- CaLi$_3$C$_2$ (space group P-1): r2SCAN volume 16.1 Å³/atom
- Al$_2$Ag (space group Cmcm): r2SCAN net moment 0.00 μB/atom
- ScAc$_2$YO$_6$ (space group R3): r²SCAN, of the electrons alone, at long wavelengths refractive index 2.080, birefringence 0.054
- CaI$_3$SCN (space group P-1): HSE06 theoretical band gap 2.10 eV
- zinc titanium nitride (space group I-42d): r2SCAN electronic permittivity by r2SCAN 7.41
- IrMgTh (space group P-62m): r2SCAN density 11.37 g/cm³, cohesive energy 5.67 eV/atom, states at Fermi level 0.802 per eV per atom
- Zr$_2$MgS$_4$ (space group P2/m), wavelength: 633, thickness: 10: PBEsol yellowness b* 6, chroma C* 20, share of sunlight that a flat surface absorbs 60 %, transmittance of daylight through a film 10 nm thick 52 %, width of the hyperbolic range of photon energy 0.64 eV, contrast of the reflectance between polarisations at 633 nm 8 points
- CsNaTe (space group P4/nmm): rev-vdW-DF2 volume 39.7 Å³/atom
- ordered K$_{0.25}$Na$_{1.75}$BeI$_4$ (space group Pm): r2SCAN net moment 0.00 μB/atom
- ScNaS$_2$ (space group Fd-3m), temperature: 300, bands: hse06, carriers: holes, doping: 19: phonons at Γ and the response to a field (r²SCAN) static permittivity, as AMSET was given it 15.7, polar phonon's effective energy 44 meV
- sodium zinc orthosilicate (space group Pc): the Bethe-Salpeter equation (on r²SCAN's bands) binding energy of the lowest singlet exciton by the Bethe-Salpeter equation 0.819 eV, height of the first bright exciton above the lowest singlet 228 meV, total oscillator strength of the first bright exciton 0.28 per nm³, best-polarised oscillator strength of the first bright exciton 0.8 per nm³, height of the lowest singlet exciton above the lowest triplet 163.0 meV
- Zn$_2$NH$_2$Cl$_3$ (space group C2): r²SCAN+rVV10 energy of formation -1.03 eV/atom
- HgHSO4 (space group P21/c): the Bethe-Salpeter equation (on r²SCAN's bands) binding energy of the lowest singlet exciton by the Bethe-Salpeter equation 1.100 eV, height of the first bright exciton above the lowest singlet 0.000 meV, separation of the lowest singlet from the first that isn't dark 0.000 meV, total oscillator strength of the first bright exciton 0.32 per nm³, best-polarised oscillator strength of the first bright exciton 1.0 per nm³, height of the lowest singlet exciton above the lowest triplet 1005.5 meV
- RhAsS (space group P213): r2SCAN (remark: without LO-TO splitting) top optical phonon 383 cm-1
- BiO(HCO2) (space group Cmme): r2SCAN (remark: without LO-TO splitting) top optical phonon 2993 cm-1
- Pd$_2$LaB$_2$C (space group I4/mmm): r2SCAN density 7.93 g/cm³, energy above competing phases 29 meV/atom, cohesive energy 5.93 eV/atom, states at Fermi level 0.32 per eV per atom
- SrCaRh2Si4 (space group Amm2): r2SCAN density 4.91 g/cm³, cohesive energy 4.92 eV/atom, states at Fermi level 0.393 per eV per atom
- K$_3$N$_6$Cl (space group P4/mmm): r2SCAN net moment 0.00 μB/atom
- Ti$_2$Pd$_3$Te$_4$ (space group Cm): PBEsol energy of formation -0.56 eV/atom
- barium indate (space group Ima2): at 0 K, r²SCAN largest clamped Pockels coefficient r 2.58 pm/V, clamped n³r in the best direction 21.5 pm/V, largest clamped n³r over the permittivity along the field 1.28 pm/V
- LuNa$_3$F$_6$ (space group Cm): HSE06 theoretical band gap 8.58 eV
- Ru$_2$LaGeAs (space group I4mm): r2SCAN theoretical band gap 0.00 eV
- silver bismuth telluride (space group Fdd2): HSE06 theoretical least direct gap 0.65 eV; vs expt.: AgBiTe2 (rocksalt (B1), Fm-3m): band gap = 0.3 eV
- IrZrSb (space group F-43m): r2SCAN volume 21.1 Å³/atom
- ZrCuTlSe$_3$ (space group Cmcm): r2SCAN electronic permittivity 11.49, lowest optical vibration 28 cm⁻¹, highest vibration at Γ, with the longitudinal shift 245 cm⁻¹, largest principal refractive index 3.59, mean Born charge of Tl 2.40 e
- rhodium monohydride (space group P4$_2$/mmc): PBEsol volume 8.6 Å³/atom
- BiMnK (space group P4/nmm): r²SCAN+rVV10 net moment 0.00 μB/atom
- YSb$_2$Te (space group Cmcm): r2SCAN theoretical band gap 0.00 eV
- sodium thiophosphate (space group I-43m): G0W0@r²SCAN theoretical excess of the least direct gap over the band gap by G0W0, before the exciton 0.00 eV
- ordered LiBa$_{0.5}$Sr$_{0.5}$Bi (space group P-6m2): HSE06 theoretical least direct gap 1.16 eV
- K4GeSe4 (space group Pnma): r²SCAN+rVV10 energy of formation -1.16 eV/atom
- PdRhThH (space group P-6m2): r2SCAN volume 16.2 Å³/atom